Computed values

[PET-OMAD-S (machine-learned potential)] trigonal Al6P5N [P31m]: c44 = 33.00 GPa, ν_VRH = 0.303, hardness (Vickers, empirical estimate) = 6.435 GPa, isotropic aggregate VP = 7.769 km s⁻¹, aggregate shear-wave velocity VS = 4.129 km s⁻¹, Debye characteristic temperature from elastic data = 521.2 K
[GFN1-xTB (tight binding)] tetragonal Al5P3As2 [I-4m2]: c44 = 45.02 GPa, ν_VRH = 0.286, hardness (Vickers, empirical estimate) = 5.191 GPa, isotropic aggregate VP = 6.266 km s⁻¹, aggregate shear-wave velocity VS = 3.430 km s⁻¹, Debye characteristic temperature from elastic data = 409.7 K